Computed values

Compound & Space group & Functional & Computed E$_g$^SOC [eV] \\
\hline
cubic PtHgTl$_2$Br$_6$ & Fm$\bar{3}$m & r2SCAN+rVV10 & 0.00 \\